As measured, FeCr2O4 (Fd-3m) has a = 8.393 Å (spinel). When FeCr2O4 [Fd-3m] is calculated with r²SCAN, the lattice parameter along the a axis is 8.354 Å.
As measured, Li(H2SeO3)(HSeO3) (Pc) has an optical gap of 4.9 eV (single crystal, 293 K, optical absorption edge). We ran HSEsol on lithium trihydrogen selenite [Pc, No. 7] and found that its theoretical E_gap is 5.97 eV.
Measurements on BeAl6O10 (phase not stated) find a formation enthalpy of -1344.9 kcal/mol (298 K). We ran r2SCANh on beryllium hexaaluminate [P21/c, No. 14] and found that its enthalpy of formation is -3.30 eV per atom.
When Ca4LaO(BO3)3 [Cm] is calculated with r²SCAN, the theoretical E_gap is 4.95 eV.